First-principles data

Calculations on an isolated Fe⁰–La⁰ atom pair (lowest state found, head-on (180° c.m. scattering), c.m. energies) with scalar-relativistic LDA (remark: not checked against measurements) yield a classical turning point at 1000 eV of 0.621 angstrom and a classical turning point at 3000 eV of 0.4479 angstrom.
Calculations on an isolated Mg⁰–Ir⁰ atom pair (lowest state found, head-on (180° c.m. scattering), c.m. energies) with scalar-relativistic LDA (remark: not checked against measurements) yield a classical turning point at 300 eV of 0.775 angstrom, a classical turning point at 1000 eV of 0.548 angstrom and a classical turning point at 3000 eV of 0.3796 angstrom.
With scalar-relativistic MP2, we obtain for an isolated Fe⁰–Tc⁰ atom pair (lowest state found, head-on (180° c.m. scattering), c.m. energies) (remark: not checked against measurements) a classical turning point at 100 eV of 0.992 angstrom, a classical turning point at 300 eV of 0.796 angstrom, a classical turning point at 1000 eV of 0.598 angstrom and a classical turning point at 3000 eV of 0.4187 angstrom.
Calculations on an isolated Ne⁰–Al⁰ atom pair (lowest state found, head-on (180° c.m. scattering), c.m. energies) with scalar-relativistic Hartree-Fock (remark: not checked against measurements) yield a classical turning point at 1000 eV of 0.3347 angstrom and a classical turning point at 3000 eV of 0.2024 angstrom.
Calculations on an isolated Ir⁰–Bi⁰ atom pair (lowest state found, head-on (180° c.m. scattering), c.m. energies) with scalar-relativistic r²SCAN (remark: not checked against measurements; lacks spin-orbit coupling, which matters here) yield a classical turning point at 1 eV of 1.970 angstrom, a classical turning point at 3 eV of 1.902 angstrom, a classical turning point at 10 eV of 1.762 angstrom, a classical turning point at 30 eV of 1.571 angstrom and a classical turning point at 100 eV of 1.309 angstrom.
Calculations on an isolated pair of neutral Te and Ir atoms (lowest electronic state found, head-on collision, by centre-of-mass energy) with scalar-relativistic ωB97M-V (remark: not checked against measurements; lacks spin-orbit coupling, which matters here) yield a classical turning point at 1 eV of 1.921 angstrom, a classical turning point at 3 eV of 1.855 angstrom, a classical turning point at 10 eV of 1.711 angstrom, a classical turning point at 30 eV of 1.519 angstrom and a classical turning point at 100 eV of 1.264 angstrom.
Calculations on an isolated Ca⁰–V⁰ atom pair (lowest state found, head-on (180° c.m. scattering), c.m. energies) with scalar-relativistic r²SCAN (remark: not checked against measurements) yield a classical turning point at 1000 eV of 0.4851 angstrom and a classical turning point at 3000 eV of 0.3241 angstrom.
With scalar-relativistic ωB97M-V, we obtain for an isolated Y⁰–Ag⁰ atom pair (lowest state found, head-on (180° c.m. scattering), c.m. energies) (remark: not checked against measurements) a classical turning point at 1000 eV of 0.682 angstrom and a classical turning point at 3000 eV of 0.481 angstrom.
With scalar-relativistic r²SCAN, we obtain for an isolated pair of neutral Li and Zr atoms (lowest electronic state found, head-on collision, by centre-of-mass energy) (remark: not checked against measurements; r2SCAN's free Zr atom has a configuration that isn't the lowest in CCSD(T)) a classical turning point at 1 eV of 1.857 angstrom, a classical turning point at 3 eV of 1.604 angstrom, a classical turning point at 10 eV of 1.269 angstrom, a classical turning point at 30 eV of 1.004 angstrom, a classical turning point at 100 eV of 0.720 angstrom and a classical turning point at 300 eV of 0.501 angstrom.
With scalar-relativistic PBE0, we obtain for an isolated Na⁰–Ti⁰ atom pair (lowest state found, head-on (180° c.m. scattering), c.m. energies) (remark: not checked against measurements) a classical turning point at 1000 eV of 0.4102 angstrom and a classical turning point at 3000 eV of 0.2539 angstrom.
Calculations on an isolated Ni⁰–Os⁰ atom pair (lowest state found, head-on (180° c.m. scattering), c.m. energies) with scalar-relativistic CCSD(T) (remark: not checked against measurements; lacks spin-orbit coupling, which matters here; less sure, as one determinant describes the pair poorly) yield a classical turning point at 1 eV of 1.762 angstrom, a classical turning point at 3 eV of 1.675 angstrom and a classical turning point at 10 eV of 1.506 angstrom.
With scalar-relativistic CCSD(T), we obtain for an isolated pair of neutral Mn and Y atoms (lowest electronic state found, head-on collision, by centre-of-mass energy) (remark: not checked against measurements; less sure, as one determinant describes the pair poorly) a classical turning point at 1 eV of 2.059 angstrom and a classical turning point at 3 eV of 1.740 angstrom.
With scalar-relativistic r²SCAN, we obtain for an isolated Co⁰–La⁰ atom pair (lowest state found, head-on (180° c.m. scattering), c.m. energies) (remark: not checked against measurements; r2SCAN's free Co atom has a configuration that isn't the lowest in CCSD(T); r2SCAN's free La atom has a configuration that isn't the lowest in CCSD(T)) a classical turning point at 1 eV of 1.588 angstrom, a classical turning point at 3 eV of 1.539 angstrom, a classical turning point at 10 eV of 1.428 angstrom, a classical turning point at 30 eV of 1.267 angstrom and a classical turning point at 100 eV of 1.052 angstrom.
With scalar-relativistic ωB97M-V, we obtain for an isolated pair of neutral Se and Y atoms (lowest electronic state found, head-on collision, by centre-of-mass energy) (remark: not checked against measurements) a classical turning point at 1 eV of 1.862 angstrom, a classical turning point at 3 eV of 1.799 angstrom, a classical turning point at 10 eV of 1.650 angstrom, a classical turning point at 30 eV of 1.428 angstrom, a classical turning point at 100 eV of 1.131 angstrom and a classical turning point at 300 eV of 0.864 angstrom.
Calculations on an isolated Ca⁰–Co⁰ atom pair (lowest state found, head-on (180° c.m. scattering), c.m. energies) with scalar-relativistic Hartree-Fock (remark: not checked against measurements) yield a classical turning point at 10 eV of 1.569 angstrom, a classical turning point at 30 eV of 1.199 angstrom, a classical turning point at 100 eV of 0.908 angstrom, a classical turning point at 300 eV of 0.697 angstrom, a classical turning point at 1000 eV of 0.504 angstrom and a classical turning point at 3000 eV of 0.3363 angstrom.
Calculations on an isolated K⁰–Sn⁰ atom pair (lowest state found, head-on (180° c.m. scattering), c.m. energies) with scalar-relativistic LDA (remark: not checked against measurements) yield a classical turning point at 1000 eV of 0.597 angstrom and a classical turning point at 3000 eV of 0.4043 angstrom.
Calculations on an isolated F⁰–Rb⁰ atom pair (lowest state found, head-on (180° c.m. scattering), c.m. energies) with scalar-relativistic LDA (remark: not checked against measurements) yield a classical turning point at 1 eV of 1.501 angstrom, a classical turning point at 3 eV of 1.442 angstrom, a classical turning point at 10 eV of 1.296 angstrom, a classical turning point at 30 eV of 1.091 angstrom, a classical turning point at 100 eV of 0.859 angstrom and a classical turning point at 300 eV of 0.656 angstrom.
With scalar-relativistic PBE0, we obtain for an isolated Ca⁰–Ir⁰ atom pair (lowest state found, head-on (180° c.m. scattering), c.m. energies) (remark: not checked against measurements) a classical turning point at 300 eV of 0.846 angstrom, a classical turning point at 1000 eV of 0.623 angstrom and a classical turning point at 3000 eV of 0.442 angstrom.
Calculations on an isolated pair of neutral Sr and Tc atoms (lowest electronic state found, head-on collision, by centre-of-mass energy) with scalar-relativistic ωB97M-V (remark: not checked against measurements) yield a classical turning point at 1000 eV of 0.656 angstrom and a classical turning point at 3000 eV of 0.4676 angstrom.
With scalar-relativistic Hartree-Fock, we obtain for an isolated pair of neutral Mg and Mn atoms (lowest electronic state found, head-on collision, by centre-of-mass energy) (remark: not checked against measurements) a classical turning point at 1 eV of 2.543 angstrom, a classical turning point at 3 eV of 2.077 angstrom, a classical turning point at 10 eV of 1.579 angstrom, a classical turning point at 30 eV of 1.205 angstrom, a classical turning point at 100 eV of 0.904 angstrom and a classical turning point at 300 eV of 0.642 angstrom.
With scalar-relativistic LDA, we obtain for an isolated Xe⁰–Lu⁰ atom pair (lowest state found, head-on (180° c.m. scattering), c.m. energies) (remark: not checked against measurements) a classical turning point at 1000 eV of 0.741 angstrom and a classical turning point at 3000 eV of 0.547 angstrom.
Calculations on an isolated P⁰–Ni⁰ atom pair (lowest state found, head-on (180° c.m. scattering), c.m. energies) with scalar-relativistic r²SCAN (remark: not checked against measurements) yield a classical turning point at 1 eV of 1.534 angstrom, a classical turning point at 3 eV of 1.462 angstrom, a classical turning point at 10 eV of 1.308 angstrom, a classical turning point at 30 eV of 1.106 angstrom, a classical turning point at 100 eV of 0.875 angstrom and a classical turning point at 300 eV of 0.681 angstrom.
Calculations on an isolated pair of neutral Fe and Tl atoms (lowest electronic state found, head-on collision, by centre-of-mass energy) with scalar-relativistic r²SCAN (remark: not checked against measurements; lacks spin-orbit coupling, which matters here) yield a classical turning point at 1 eV of 2.003 angstrom, a classical turning point at 3 eV of 1.883 angstrom, a classical turning point at 10 eV of 1.669 angstrom, a classical turning point at 30 eV of 1.428 angstrom and a classical turning point at 100 eV of 1.139 angstrom.
With scalar-relativistic ωB97M-V, we obtain for an isolated K⁰–La⁰ atom pair (lowest state found, head-on (180° c.m. scattering), c.m. energies) (remark: not checked against measurements) a classical turning point at 1 eV of 2.461 angstrom, a classical turning point at 3 eV of 2.189 angstrom, a classical turning point at 10 eV of 1.853 angstrom, a classical turning point at 30 eV of 1.511 angstrom, a classical turning point at 100 eV of 1.157 angstrom and a classical turning point at 300 eV of 0.868 angstrom.
Calculations on an isolated Mn⁰–Te⁰ atom pair (lowest state found, head-on (180° c.m. scattering), c.m. energies) with scalar-relativistic Hartree-Fock (remark: not checked against measurements) yield a classical turning point at 1 eV of 2.104 angstrom, a classical turning point at 3 eV of 1.965 angstrom, a classical turning point at 10 eV of 1.718 angstrom, a classical turning point at 30 eV of 1.444 angstrom, a classical turning point at 100 eV of 1.139 angstrom and a classical turning point at 300 eV of 0.872 angstrom.
Calculations on an isolated Li⁰–Br⁰ atom pair (lowest state found, head-on (180° c.m. scattering), c.m. energies) with scalar-relativistic LDA (remark: not checked against measurements) yield a classical turning point at 1 eV of 1.429 angstrom, a classical turning point at 3 eV of 1.361 angstrom, a classical turning point at 10 eV of 1.201 angstrom, a classical turning point at 30 eV of 0.961 angstrom, a classical turning point at 100 eV of 0.677 angstrom and a classical turning point at 300 eV of 0.4753 angstrom.
With scalar-relativistic MP2, we obtain for an isolated Fe⁰–Co⁰ atom pair (lowest state found, head-on (180° c.m. scattering), c.m. energies) (remark: not checked against measurements) a classical turning point at 100 eV of 0.901 angstrom, a classical turning point at 1000 eV of 0.517 angstrom and a classical turning point at 3000 eV of 0.3649 angstrom.
Calculations on an isolated pair of neutral Cl and Ir atoms (lowest electronic state found, head-on collision, by centre-of-mass energy) with scalar-relativistic LDA (remark: not checked against measurements; lacks spin-orbit coupling, which matters here) yield a classical turning point at 1 eV of 1.606 angstrom, a classical turning point at 3 eV of 1.557 angstrom, a classical turning point at 10 eV of 1.444 angstrom, a classical turning point at 30 eV of 1.276 angstrom and a classical turning point at 100 eV of 1.047 angstrom.
Calculations on an isolated I⁰–Ba⁰ atom pair (lowest state found, head-on (180° c.m. scattering), c.m. energies) with scalar-relativistic PBE0 (remark: not checked against measurements) yield a classical turning point at 1000 eV of 0.752 angstrom and a classical turning point at 3000 eV of 0.538 angstrom.
With scalar-relativistic CCSD(T), we obtain for an isolated Ba⁰–Pt⁰ atom pair (lowest state found, head-on (180° c.m. scattering), c.m. energies) (remark: not checked against measurements; lacks spin-orbit coupling, which matters here) a classical turning point at 1 eV of 1.884 angstrom, a classical turning point at 3 eV of 1.827 angstrom, a classical turning point at 10 eV of 1.694 angstrom, a classical turning point at 30 eV of 1.510 angstrom and a classical turning point at 100 eV of 1.263 angstrom.
Calculations on an isolated pair of neutral Li and Sc atoms (lowest electronic state found, head-on collision, by centre-of-mass energy) with scalar-relativistic MP2 (remark: not checked against measurements) yield a classical turning point at 1 eV of 2.032 angstrom, a classical turning point at 3 eV of 1.583 angstrom, a classical turning point at 10 eV of 1.194 angstrom, a classical turning point at 30 eV of 0.925 angstrom, a classical turning point at 100 eV of 0.635 angstrom and a classical turning point at 300 eV of 0.4192 angstrom.
Calculations on an isolated H⁰–Rb⁰ atom pair (lowest state found, head-on (180° c.m. scattering), c.m. energies) with scalar-relativistic Hartree-Fock (remark: not checked against measurements) yield a classical turning point at 1000 eV of 0.1751 angstrom and a classical turning point at 3000 eV of 0.0918 angstrom.